Computed values

| Formula | Space group | experimental value | Functional | Result |
|---|---|---|---|---|
| orthorhombic Li2HPO4 | #31 | - | DFT-r2SCAN | electron effective mass for density of states calculations 0.57 m_0; effective density of states in the conduction band at room temperature 1.1e+19 cm⁻³; splitting between the lowest and second-lowest conduction bands 2.08 eV; hole effective mass 5.1 m_0; hole DOS effective mass 5.0 m_0; effective density of states in the valence band at room temperature 2.8e+20 cm⁻³ |
| ZrTa2B6 | P6/mmm | - | DFT-r2SCAN | plasma frequency 7.66 eV; Fermi velocity vF (rms) 9.34 ×10⁵ m/s; ρ0λ product 8.03 ×10⁻¹⁶ Ω m²; ħω_p,min 7.58 eV; highest plasma frequency ωp in any direction 7.82 eV; ρλ along the most favorable axis 7.61 ×10⁻¹⁶ Ω m² |
| monoclinic Co3IrSe8 | #12 | - | r2SCAN+rVV10 | ε″ (interband, 0.5 eV) 43; ε″ (interband, 0.75 eV) 25; ε″ (interband, 1 eV) 26; ε″ (interband, 1.25 eV) 22; ε″ (interband, 1.5 eV) 16; ε″ (interband, 2 eV) 16 |
| K2YIO6 | Fm-3m | - | DFT-r2SCAN | highest NQR transition frequency for O 2.69 MHz |
| tetragonal Sc2Ni2Rh4C | #139 | - | DFT-r2SCAN | density of states at the Fermi energy 0.52 per eV per atom |
| tetragonal RbF2 | #139 | - | DFT-r2SCAN | conduction-band effective mass 13.00 m_0 |
| monoclinic CsLi2(OH)3 | #11 | - | DFT-r2SCAN | 5p-projected electron count per Cs site in the occupied bands 5.9; occupied Cs 5p band centre relative to the VBM -6.46 eV; 2p-projected electron count per O site in the occupied bands 5.2; occupied O 2p band centre relative to the VBM -1.57 eV; 1s-projected electron count per H site in the occupied bands 0.3; occupied H 1s band centre relative to the VBM -4.52 eV |
| orthorhombic Cs2VI5 | #42 | - | r2SCAN+U+rVV10 | V–I nearest-neighbor distance 2.58 Å; Cs–I nearest-neighbor distance 3.90 Å |
| trigonal CsKAu2Te2 | #164 | - | DFT-HSE06 | calculated bandgap 0.1 eV |
| KNa2SbI6 | R3 | - | r2SCAN+rVV10 | V/N 40 Å³/atom |
| Na4NdHo3Te8 | R-3m | - | r2SCAN+rVV10 | effective mass of electrons in the (001) plane 0.42 m_0; electron effective mass along the c axis 0.67 m_0 |
| cubic HfMoFe4 | #216 | - | DFT-r2SCAN | L* (CIELAB colour) 82; CIELAB a* -1; b* value 2; colour coordinate C* (CIELAB) 3 |
| LiIn2GaI4 | P2/m | - | r2SCAN+rVV10 | energy spacing of the two uppermost valence bands 1.93 eV |
| cubic Ca3InO | #221 | - | DFT-r2SCAN | average atomic basin volume of calcium from Bader analysis 14.9 Å³; average atomic basin volume of indium from Bader analysis 53.2 Å³; average atomic basin volume of oxygen from Bader analysis 16.8 Å³ |
| K6Tl2Sb3 | C2/c | - | r2SCAN+rVV10 | Tl–Sb nearest-neighbor distance 3.06 Å; K–Tl nearest-neighbor distance 3.41 Å; K–Sb nearest-neighbor distance 3.47 Å |
| triclinic RbNpI4 | #2 | - | r2SCAN+rVV10 shifted to the HSE06 gap | direct-transition absorption onset at α = 1 × 10⁴ cm⁻¹ 2.81 eV; calculated energy difference ΔE (absorption onset minus band gap) 0.08 eV; direct-transition absorption onset at α = 10 × 10⁴ cm⁻¹ 3.96 eV; direct contribution to the absorption coefficient at 589 nm 0.00 per μm; theoretical maximum power conversion efficiency of a 0.5 μm thick solar cell from direct absorption 6.4 % |
| monoclinic MgAl6O10 | #8 | - | r2SCAN + SOC | bandgap (r2SCAN, SOC included) 3.66 eV |
| topaz (Al2SiO4F2) | - | refractive index = 1.62 (topaz, single crystal, at 589 nm), refractive index = 1.62 (topaz, at 589 nm, mean index) | r2SCAN shifted to the HSE06 gap | real part of the refractive index for E ∥ a at 589 nm 1.58; refractive index at 589 nm for light polarized along b 1.59; index of refraction along c at a wavelength of 589 nm 1.58 |
| tetragonal Ag2Au9Zn | #123 | - | DFT-r2SCAN | small-sphere absorption in water over the 400–700 nm range 32 μm²/μm³; small-sphere absorption in water over the 700–1350 nm range 1.0 μm²/μm³ |
| monoclinic RbYMgTe3 | #11 | - | r2SCAN+rVV10 | zz component of the Mg electric-field-gradient tensor in its principal axis system -0.66 ×10²¹ V/m²; electric field gradient asymmetry η at the magnesium nucleus 0.68; Mg quadrupolar coupling constant CQ (absolute value) 3.19 MHz; highest NQR transition frequency for Mg 0.889 MHz |
| trigonal LaZn2P2 | #164 | - | DFT-r2SCAN | small-sphere absorption in water over the 400–700 nm range 8.5 μm²/μm³; small-sphere absorption in water over the 700–1350 nm range 11 μm²/μm³ |
| Sr2FeRhO6 | Fm-3m | - | r2SCAN+U | Rh–O nearest-neighbor distance 1.94 Å; Fe–O nearest-neighbor distance 1.98 Å; Sr–O nearest-neighbor distance 2.77 Å |
| orthorhombic MgZnTe2 | #31 | - | r2SCAN+rVV10 | hole eff. mass (a direction) 0.42 m_0; hole eff. mass (c direction) 0.73 m_0; mh* along b 1.5 m_0 |
| monoclinic Sc4CSeS2 | #10 | - | DFT-r2SCAN | zz component of the C electric-field-gradient tensor in its principal axis system -0.31 ×10²¹ V/m²; electric field gradient asymmetry η at the carbon nucleus 0.23; zz component of the Se electric-field-gradient tensor in its principal axis system 3.78 ×10²¹ V/m²; electric field gradient asymmetry η at the selenium nucleus 0.72 |
| rhombohedral HfZrMn4 | #160 | - | DFT-r2SCAN | N(EF) with SOC 0.75 per eV per atom; cohesion energy calculated with SO coupling 4.23 eV atom⁻¹ |
| monoclinic Rb2Cu3CrF12 | #12 | - | r2SCAN+U | Cr quadrupolar coupling constant CQ (absolute value) 38.9 MHz; highest NQR transition frequency for Cr 19.4 MHz |
| orthorhombic RaPaO3 | #62 | - | DFT-r2SCAN | V/N 18 Å³/atom |
| tetragonal NbIr8 | #139 | - | DFT-r2SCAN | reflection dip wavelength λ_dip 540 nm; reflectance at the dip 65 % |
| Ca2Rh2GaSn3 | Cm | - | DFT-r2SCAN | reflectivity at 450 nm 42 %; reflectivity at 550 nm 45 %; reflectivity at 633 nm 46 %; reflectivity at 650 nm 46 % |
| tetragonal RhAu3Zn4 | #123 | - | DFT-r2SCAN | density of states at the Fermi energy 0.24 per eV per atom |
| monoclinic NpO2Br | #11 | - | DFT-HSE06 | calculated direct gap Eg^dir 2.39 eV |
| rhombohedral BaAgGa2 | #166 | - | DFT-r2SCAN | 4p-projected electron count per Ga site in the occupied bands 2.5; Ga 4p-band center vs. EF (occupied states) -2.23 eV |